First-principles data

Compound & Space group & Case & Functional & Remark & Result & experiment \\
\hline
CoSO & P3m1 & sheet, 2 layers & PBE+D3(BJ) & doubtful & electron work function 5.5 eV & - \\
tetragonal dimanganese arsenide & - & Si replacing As ($\mathrm{Si_{As}}$), 1 in 8 & PBE & - & substitution energy -0.3 eV & - \\
WMoTe4 & - & P substituting for Te (site 2 of 4) in a sheet, 6.25% P & PBE & doubtful & electron work function 4.5 eV & - \\
rhombohedral Sb & R-3m & (0001) surface, 7.4 Å film & PBE+D4 & - & electron work function 4.3 eV & Sb (rhombohedral, R-3m): work function = 4.55 eV \\
ordered Zr$_{0.25}$Ti$_{0.75}$Si & Cmc2$_{1}$ & Ni replacing Si ($\mathrm{Ni_{Si}}$) (site 3 of 3), 1 in 16 & AM05 & doubtful: it includes the strain energy of another functional's geometry & substitution energy 1.0 eV & - \\
Sc$_{3}$B$_{5}$AsP$_{7}$ & Pm & - & r²SCAN & - & D(E) averaged from about 0.4 eV below to about 0.4 eV above E$_{F}$ 0.251 states/eV per atom & - \\
BaN2 & C2/c & - & r²SCAN & - & D(E) averaged from about 0.2 eV below to about 0.2 eV above E$_{F}$ 0.476 states/eV per atom & - \\
cobalt aluminide & - & thin film exposing the (110) face, about 8 Å thick, with B for the outermost Al & PBE & - & mean distance to the closest neighbouring atom 2.195 Å; distance between the outermost atomic planes 5.795 Å; distance from a substituted site to the nearest host atom in the film 2.024 Å & - \\
niobium diselenide & P6$_{3}$/mmc & 2D sheet, 2 layers & PBE+D3(BJ) & - & D(E) averaged from about 0.2 eV below to about 0.2 eV above E$_{F}$ 0.749 states/eV per atom & - \\
1T-rhodium ditelluride & P$\bar{3}$m1 & (11$\bar{2}$0) surface, 9.8 Å film & PBE & doubtful: it includes the strain energy of another functional's geometry & surface energy γ 0.7 J m-2 & - \\
Hf$_{2}$SnZrSi$_{4}$O$_{16}$ & Immm & neutral Hf on the Si site ($\mathrm{Hf_{Si}}$) (site 2 of 2), 24-atom cell, from the pure elements & PBE & doubtful & defect formation enthalpy ΔH$_{f}$ -2.4 eV & - \\
AlBNP & Cm & (010) surface, 7.7 Å film & PBEsol & - & mean distance to the closest neighbouring atom 1.737 Å; distance between the top and bottom atomic planes of the slab 7.283 Å; minimum atomic pair distance r$_{min}$ 1.421 Å & - \\
ordered PtGe$_{0.5}$Si$_{0.5}$ & Pmc2$_{1}$ & (010) surface, 6.0 Å film & r²SCAN & doubtful: it includes the strain energy of another functional's geometry & surface energy γ 1.8 J m-2 & - \\
ordered Bi$_{2}$S$_{1.5}$Te$_{1.5}$ & Cm & - & PET-MAD-S 1.6+D3(BJ) (machine-learned potential) & - & B$_{0}$ 34 GPa & - \\
ordered Mg$_{0.2}$Cd$_{0.2}$Zn$_{0.6}$O & Cm & - & PBE+D3(BJ) & - & electron effective mass 0.15 m_e & - \\
ZrSSe & Imma & (110) surface, 5.3 Å film & RPBE & - & VBM depth below vacuum 5.6 eV & - \\
Na2TaNbO6 & R3 & - & mBJ & doubtful & electron effective mass 3.90 m_e & - \\
ordered Zr$_{0.5}$Ti$_{0.5}$N & R$\bar{3}$m & (10$\bar{1}$0) surface, 5.4 Å film & PBE & - & mean distance to the closest neighbouring atom 1.997 Å; distance between the top and bottom atomic planes of the slab 4.245 Å; minimum atomic pair distance r$_{min}$ 1.920 Å & - \\
zinc oxide & P3m1 & - & LDA & - & unit cell dimension a 3.198 Å; lattice parameter c 5.167 Å & - \\
rhombohedral indium(III) oxide & - & (0001) surface, 9.8 Å film & AM05 & - & VBM depth below vacuum 6.9 eV & In2O3 (Ia-3): ionisation energy = 8.15 eV \\
ordered Ta$_{0.5}$Nb$_{0.5}$P & Cm & - & PBE & - & D(E) averaged from about 0.4 eV below to about 0.4 eV above E$_{F}$ 0.219 states/eV per atom & - \\
MoTaSe$_{4}$ & Cm & - & PBE+D3(BJ) & - & unit cell dimension a 12.55 Å; unit cell dimension b 3.360 Å; lattice parameter c 5.829 Å; volumetric mass density 8.101 g/cm³; mean distance to the closest neighbouring atom 2.551 Å; cell angle beta (conventional cell) 98.76 ° & - \\
monoclinic sodium hydroxide & - & - & r²SCAN & - & formation energy from the elements -1.4 eV per atom & NaOH (rhombic, Cmcm): formation enthalpy = -425 kJ/mol (298 K) \\
WC-type niobium nitride & - & - & PBE & doubtful: it includes the strain energy of another functional's geometry & formation energy from the elements -1.2 eV per atom & NbN (phase not stated): formation enthalpy = -56.2 kcal/mol (298 K) \\
PbSnO2 & P4/nmm & sheet, 4 layers & PBE+D3(BJ) & - & calculated direct gap E$_{g}$,dir 1.610 eV & - \\
Cd8TeS3Se4 & R3m & - & Stillinger-Weber (force field) & - & volume per atom 27 Å^3/atom & - \\
ordered BiSbSe$_{0.5}$Te$_{2.5}$ & C2/m & 2D sheet, 3 layers & rev-vdW-DF2 & - & VBM depth below vacuum 5.1 eV & - \\
Na2PdC2 & P-3m1 & Rh substituting for Pd, 1 in 6 & PBEsol & - & total spin magnetic moment of the cell 1 μ_B; largest single-site spin moment (m$_{max}$) 0.420 μ_B & - \\
MgCaSe$_{2}$ & P4/mmm & - & LDA & - & B$_{0}$ 62 GPa & - \\
MnP-type SnPd & - & - & r²SCAN & - & D(E) averaged from about 0.2 eV below to about 0.2 eV above E$_{F}$ 0.226 states/eV per atom & - \\
orthorhombic manganese phosphide & Pnma & (100) surface, 5.2 Å film & PBE & - & electron work function 4.8 eV & - \\
CuCo$_{9}$ & Amm2 & (010) surface, 6.3 Å film & MACE-MPA-0 (machine-learned potential) & - & surface energy γ 2.7 J m-2 & - \\